{"formula": "zinc-blende SiC", "case": "Ru at the Si position (Ru_Si), neutral, 1e20 defects/cm³", "xc": "PBEsol (partly with r2SCAN force constants) + T-matrix and Boltzmann transport", "remark": "the same calculation in r2SCAN missed its lab check; from a small supercell, whose images affect the defect strongly", "average phonon-defect scattering rate at 2 THz due to the mass difference only [ns⁻¹]": 0.64, "average phonon-defect scattering rate at 3 THz due to the mass difference only [ns⁻¹]": 4.9, "average phonon-defect scattering rate at 4 THz due to the mass difference only [ns⁻¹]": 33, "average phonon-defect scattering rate at 6 THz due to the mass difference only [ns⁻¹]": 290, "average phonon-defect scattering rate at 8 THz due to the mass difference only [ns⁻¹]": 80, "average phonon-defect scattering rate at 12 THz due to the mass difference only [ns⁻¹]": 59}